{"formula": "Bi₂Sb₄Te₅Se", "sg": "P3m1, trigonal", "xc": "HSE06+D3(BJ)", "remark": "doubtful: it includes the strain energy of another functional's geometry", "mixing energy relative to Bi₆Te₅Se and Sb₆Te₅Se in the P3m1 structure [meV/atom]": 10.13}